Simulation summary

(110) tetragonal Zn3Al surface (space group P4/mmm, No. 123), 7.8 Å film by MACE-MPA-0 (machine-learned potential) -> γ_surf 0.7 J/m2
YSc4 (space group I4/m), (110) surface, 5.2 Å film by DFT (r2SCAN) -> γ_surf 1.3 J/m2
(11-20) hexagonal Ni2SnSb surface (space group P-6m2, No. 187), 7.8 Å film by vdW-DF (remark: doubtful: it includes the strain energy of another functional's geometry) -> γ_surf 1.1 J/m2
(010) orthorhombic IrAsTe surface (space group Pca21, No. 29), 6.2 Å film by r²SCAN+D3(BJ) -> γ_surf 1.1 J/m2
(11-20) rhombohedral Pt2NiSi4 surface (space group R-3m, No. 166), 5.7 Å film by DFT (r2SCAN) -> γ_surf 1.4 J/m2
InGeTe3 (space group P21/m), (100) surface, 11.1 Å film by DFT (PBEsol) -> γ_surf 0.2 J/m2
MoRh4Pt4 (space group I4/mmm), (100) surface, 8.2 Å film by r²SCAN+D3(BJ) (remark: doubtful: it includes the strain energy of another functional's geometry) -> γ_surf 3.1 J/m2
(101) tetragonal Th2Ge surface (space group I4/mcm, No. 140), 4.6 Å film by SevenNet-0 (machine-learned potential) -> γ_surf 1.0 J/m2